{"formula": "α-cristobalite SiO2(101) with 4.9 single silanols per nm²", "case": "C atom (bonded to 3 H and Al; C-Al 1.94 Å) of intact adsorbed AlMe2Cl, coverage 0.61 per nm²", "xc": "r²SCAN+rVV10", "bond distance R(C–H) [angstrom]": 1.09, "height above the topmost non-hydrogen atom of the adsorbate-free surface [angstrom]": 2.9}
{"formula": "hydroxylated monoclinic HfO₂(-111) surface (2.3 terminal OH/nm², 2.3 bridging OH/nm²)", "case": "C atom (in CHF; bonded to H and F, and to O of the surface) of reacted CF2 (split into CHF (with H from the slab, on O) and F (on Hf)), areal coverage of 0.76 per square nanometer", "xc": "r²SCAN+rVV10", "remark": "other products may be lower", "bond distance R(C–H) [angstrom]": 1.09, "bond distance R(C–F) [angstrom]": 1.31, "C(adsorbate)-O(surface) bond distance [angstrom]": 1.21, "height above the topmost non-hydrogen atom of the adsorbate-free surface [angstrom]": 0.7}
{"formula": "H-terminated Si(100)-(2×1) (one H per dimer atom)", "case": "C atom (in C8H11O2Si; bonded to 3 H and O; one of 2 alike) of the adsorbed product of the step Si-H* + SiPh(OMe)3 → Si-SiPh(OMe)2* + MeOH, areal coverage of 0.85 per square nanometer", "xc": "r²SCAN+rVV10", "remark": "the product may have lower forms", "bond distance R(C–H) [angstrom]": 1.09, "bond distance R(C–O) [angstrom]": 1.42, "height above the topmost non-hydrogen atom of the adsorbate-free surface [angstrom]": 3.3}
{"formula": "Mo(110) slab with a p(2×1) array of O adatoms in threefold-coordinated hollows (½ monolayer)", "case": "C atom (bonded to H, N and 2 C; one of 2 alike) of intact adsorbed SiH3(NiPr2), areal coverage of 0.89 per square nanometer", "xc": "r²SCAN+rVV10", "remark": "at best metastable, as a reacted form is lower", "bond distance R(C–H) [angstrom]": 1.09, "bond distance R(C–N) [angstrom]": 1.48, "carbon–carbon bond length [angstrom]": 1.53, "height above the topmost non-hydrogen atom of the adsorbate-free surface [angstrom]": 3.9}